At the HSE06 level, a Si-on-As substitution complexed with a Si-on-As substitution in zinc-blende GaAs [F-43m] (lowest formation energy configuration for each q) (remark: the pair may not be bound) shows a ΔV_rel (q = -2, EF = EV) of -0.4 Å³, a charge-state -2 relaxation volume, Fermi level pinned to the conduction band edge of -37.9 Å³, a minimum dE_f/dε over defect orientations for biaxial tensile strain in the (001) plane, q = -2, EF at the VBM of 0 meV/%, a maximum dE_f/dε over defect orientations for biaxial tensile strain in the (001) plane, q = -2, EF at the VBM of 3 meV/%, a strain derivative of the defect formation energy for uniaxial stress along [110] (tensile strain positive), charge state -2, EF at the VBM, minimum over defect orientations of 0 meV/% and a maximum strain derivative of the defect formation energy over orientations, uniaxial tension along [110], charge state -2, Fermi level at the VBM of 1 meV/%.
According to DD-r2SCAN, In on Ga's site next to a vacancy of N in wurtzite GaN [P63mc] (in its lowest form at each charge) (remark: not checked against measurements) has a ΔV_rel (q = +2, EF = EV) of 10.3 Å³, a charge-state +2 relaxation volume, Fermi level pinned to the conduction band edge of 22.4 Å³, a slope of defect formation energy vs. (001) biaxial tensile strain, charge state +2, Fermi level at VBM of -251 meV/%, a strain derivative of the defect formation energy for uniaxial stress along [100] (tensile strain positive), charge state +2, EF at the VBM, minimum over defect orientations of -110 meV/% and a maximum strain derivative of the defect formation energy over orientations, uniaxial tension along [100], charge state +2, Fermi level at the VBM of -71 meV/%.
According to DD-r2SCAN, a Mg-on-Hf substitution complexed with a Nb-on-Hf substitution in monoclinic HfO2 [P21/c] (lowest formation energy configuration for each q) (remark: not checked against measurements) has a ΔV_rel (q = -2, EF = EV) of 2.1 Å³ and a charge-state -2 relaxation volume, Fermi level pinned to the conduction band edge of -0.4 Å³.